compound & space group & case & functional & remark & substitution energy [eV] \\
\hline
Ir$_3$Sc$_4$ & R$\bar{3}$m, no. 166 & Nb substituting for Sc (7-fold site), 1 in 16 & PET-OMAD-S (machine-learned potential) & - & 0.8 \\
AlGa$_3$In$_3$P$_7$ & R3m, no. 160 & Zn substituting for In (site 3 of 3), 1 in 9 & DFT-PBEsol & doubtful: it relaxed to a cell whose proportions differ from the given one's by over 8% & 0.3 \\
W$_3$Ta & P4/mmm, no. 123 & Zr substituting for Ta, 1 in 8 & MACE-MPA-0 (machine-learned potential) & - & 0.8 \\
In$_5$AuSc & P4/mmm, no. 123 & Hg substituting for In (11-fold site), 1 in 20 & DFT-PBEsol & doubtful & -0.2 \\
Sc5Co2Au & Fmmm & Cu substituting for Au, 1 in 4 & DFT-HSE06 & - & 1.5 \\
LiNbO3-type SnZnO$_3$ & - & Ta substituting for Zn, 1 in 8 & DFT-r2SCAN & - & 0.1 \\
AlNi$_4$PdP & P4/mmm, no. 123 & Ga substituting for Al, 1 in 4 & r2SCAN+SOC & - & 0.7 \\
YMnPt$_{6}$ & P4/mmm, tetragonal & silver on the platinum site (AgPt) (next to 4 Mn and 8 Pt), substitution level 1/24 & PET-OMat-S (machine-learned potential) & - & 0.6 \\